LAK run on WMoHf₂O₁₀ (space group Cm) (remark: doubtful: the average over energy may be far from the value at the Fermi level itself, and can even change the other way) finished: DOS near E_F (about ±0.4 eV) = 0.006 states/eV per atom
DFT (LDA) run on ScMg₃ (space group P6₃/mmc) (remark: doubtful) finished: DOS near E_F (about ±0.4 eV) = 0.798 states/eV per atom